RuAl (Pm-3m) (in shear on (110) along [1-11], other stresses relaxed) was studied in r2SCAN, where its length of the most stretched Ru–Ru bond at 17.5% shear strain equals 3.255 Å.
cubic Ru (Fm-3m) (under uniaxial tension along [100], all other stress components relaxed) was studied in r2SCAN (remark: past the first instability in r2SCAN), where its length of the most stretched Ru–Ru bond at 7.5% tensile strain equals 2.752 Å, its length of the most stretched Ru–Ru bond at 10% tensile strain equals 2.780 Å, its length of the most stretched Ru–Ru bond at 12.5% tensile strain equals 2.810 Å, its length of the most stretched Ru–Ru bond at 15% tensile strain equals 2.841 Å, its length of the most stretched Ru–Ru bond at 17.5% tensile strain equals 2.872 Å and its length of the most stretched Ru–Ru bond at 20% tensile strain equals 2.903 Å.